[DFT-LDA] antiparallel bilayer SnSe₂ halfway between the AbC AcB and AbC BaC stackings, layers pressed together at 2 GPa, registry given from bottom to top, anions as capital letters (remark: not checked against measurements): stacking energy (enthalpy) referenced to AbC AcB = 55.77 meV per unit cell, vertical distance between the nearest atomic planes of adjacent layers = 2.632 Å
[r2SCAN+rVV10] clean cobalt (0001) surface, tricarbonyl(trimethylenemethane)ruthenium adsorbed on a full inhibitor layer of ethanol (bound by EtOH → C2H5O* + ½ H2; 5.4 per nm²), 1.47 nm² supercell: smallest separation between an O atom of the molecule and an H atom of an inhibitor = 2.59 Å, height of the precursor's Ru relative to the undisturbed layer's topmost non-H atom = 3.5 Å, Q_Bader(adsorbate) = -0.02 e
[hybrid DFT (HSE06)] model 2 of an amorphous SiO₂ film on amorphous InGaZnO₄, Si atom (bonded to 3 O at 1.63 to 1.64 Å and 1 N at 1.70 Å; bonded to the added N; 5.7 Å into the amorphous SiO2 from the interface) at an O vacancy with added NH (charge 0; 6.3 Å into the amorphous SiO2 from the interface) in a stack (remark: one small model of the interface): Si IAO charge (ground state) = 1.78 e
[LC-ωPBE-D3(BJ)/SMD//B3LYP-D4 with no outer waters] ligand exchange [Cd(H₂O)₇]²⁺ + HPO₄²⁻ ⇄ [Cd(HPO₄)(H₂O)₅]⁰ + 2 H₂O in aqueous medium, ligand, in any protonation state: phosphate (remark: the same calculation in ωB97M-V/SMD missed its lab check; the method's mean absolute error on like measurements is 8.8 log units): log₁₀ K_bind (25 °C) = 11.6
[r2SCAN-D4//ωB97X-D3(BJ)] gas-phase dissociative ionization e⁻ + Mo(allyl)(CO)2 → Mo(allyl)(CO)⁺ + CO + 2 e⁻ (remark: not checked against measurements; a ground state's spin is unsure): thermodynamic threshold energy at 0 K = 8.69 eV
[DFT (PBEsol)] vacancy-compensated Mg-doped ZrO₂ in the antipolar Pbca structure, 3.12% Mg on cation sites, 1.56% V_O on O sites, in-plane cell vectors of the polar phase's (111) plane scaled by +2% biaxial strain, own orientation of lowest energy, one special quasi-random Zr₃₁MgO₆₃ cell (remark: not checked against measurements): energy relative to the polar o-phase (Pca2_1) film = 3.6 meV per formula unit
[PW6B95-D3(BJ)//ωB97X-D3(BJ)] exchange reaction TiCl₄(g) + SiH₂Cl₂(g) → TiHCl₃(g) + SiHCl₃(g) (remark: not checked against measurements): reaction enthalpy ΔHr (298 K) = 79.7 kJ mol⁻¹
[DFT (r2SCAN)] non-crystalline In–Ga–Zn oxide with [In]:[Ga]:[Zn] = 3:1:2, In atom (bonded to 6 O; 3.56 Å from the defect) at an O vacancy (charge 0; the missing O was bonded to 3 In and 1 Zn; nearest metals Zn at 1.5 Å, In at 2.0 Å, In at 2.4 Å, In at 2.7 Å and In at 3.4 Å) (remark: such values missed their lab check, which had only other elements; a learned potential made the glass; includes a lasting rearrangement of the glass): C_Q (e²qQ/h) of ¹¹⁵In = -90 MHz, asymmetry ηQ of the quadrupole coupling tensor = 0.54
[r2SCAN+rVV10] β-Si₃N₄(0001) (6.0 OH/nm², 6.0 NH/nm²), surface N atom (bonded to 2 H and 2 Si; donating 2 H bonds to O; 1.3 Å below the adsorbate-free surface's top heavy atom) beside intact adsorbed HfCl4, 0.67 nm⁻² coverage (remark: the surface is metastable, as it has a lower form; a bond of the surface opens): bonded N–H distance = 1.03 Å, bonded N–Si distance = 1.84 Å, shortest donated H-bond distance d(H···O) = 1.87 Å
[LAK with a full core hole on r2SCAN geometries] amorphous In-Ga-Zn oxide (In:Ga:Zn = 10:1:1), O atom (neighbours In at 2.19 Å (which has 6 O), In at 2.20 Å (5 O), In at 2.25 Å (6 O)), defect-free, quenched sample 4, 1 eV broadening, energy scale calibrated to ZnO's measured peak (remark: not checked against measurements; a learned potential made the glass): cross section at the 1st of 2 maxima in the O K-edge NEXAFS spectrum = 1.35 Mb, peak absorption cross section at the oxygen K edge (2nd peak out of 2) = 0.60 Mb
[dielectric-dependent range-separated hybrid r2SCAN] in-plane Se divacancy in free-standing monolayer InSe: equilibrium charge state at midgap = 0.00 e, upper end of the range of stable charges = 2 e, minimum stable charge state = -2 e
[r2SCAN+rVV10] polar o-HfO₂ (010) (bulk Pmn2_1, free-standing slab, 8 cation layers), clean slab, indexed to a 3.4 × 5.1 × 3.8 Å bulk cell (remark: not checked against measurements; it may have no barrier to the lower form; only metastable): average cation Bader charge in cation layer 1 from the surface (averaged over both surfaces) = 2.60 e, average cation Bader charge in cation layer 2 from the surface (averaged over both surfaces) = 2.64 e, average cation Bader charge in cation layer 3 from the surface (averaged over both surfaces) = 2.65 e, average cation Bader charge in cation layer 4 from the surface (averaged over both surfaces) = 2.66 e
[r2SCAN+rVV10] Dy-doped polar orthorhombic ZrO₂ (Pca2₁) with Dy on 6.25% of cation sites and charge-compensating vacancies on 1.56% of O sites, no applied stress, one SQS realization with cell contents Zr₃₀Dy₂O₆₃: average dynamical charge of Dy, Born (transverse) = 4.00 e, average dynamical charge of Zr, Born (transverse) = 5.34 e, average dynamical charge of O, Born (transverse) = -2.67 e
[r2SCAN+rVV10] hydroxylated rutile SnO2(110), with 4.7 terminal OH and 4.7 bridging OH per nm², band of the O-H stretch of hydrogen-bonded OH bonded to two Sn (6 modes per cell), cell area 1.3 nm²: bond length averaged over the stretching bonds = 1.008 Å, Cartesian force constant of the bonded pair projected onto the bond axis = 31.0 eV/Å², dHB(H···O) = 1.71 Å
[transition-state theory on optB88-vdW//r2SCAN+rVV10] clean molybdenum (110) surface, reaction MeSH → CH3S* + H* (by C-H scission; MeSH = methanethiol), 1.12 nm² periodic slab, gas held at 10 Pa (remark: r2SCAN+rVV10 missed its lab check on sticking probabilities; with estimated vibrations): log10 of the first-order rate constant for reaction of the adsorbed species, in s⁻¹, at 250 °C = 6.6
[DFT (PBEsol)] L1₂-ordered Pt₃Ag, cell and coordinates from the r²SCAN meta-GGA: resistivity–mean free path product, constant-λ approximation = 6.85 ×10⁻¹⁶ Ω m²